compound  symmetry  functional  V/N [Å³/atom]
cubic GaInNb6  Pm-3, No. 200  r2SCAN meta-GGA  17.9
rhombohedral ZnBa2TeO6  R-3m, No. 166  r2SCAN+rVV10  13.9